Computed values

Q: What does DFT-r2SCAN give for orthorhombic ordered Hf0.5Zr1.5N in Amm2?
A: The lattice constant a is 3.290 Å, the lattice constant b is 7.661 Å, the lattice constant c is 7.592 Å, the density is 8.335 g/cm³ and the mean distance to the nearest neighbour is 2.249 Å.

Task: estimate the DFT-PBEsol result for triclinic LiC2HO2 in P-1 (uniaxial [100] strain of +3%, laterally clamped).
Answer: energy relative to the unstrained cell 1.305 meV/atom and uniaxial stress, positive in tension 1.385 GPa

Q: What does vdW-DF2 give for tetragonal LaIrGa3 in I4mm?
A: The volume is 23 Å³ per atom.

Q: What does rev-vdW-DF2 give for BaMg2Ge2 in I4/mmm?
A: The calculated band gap is 0.0 eV.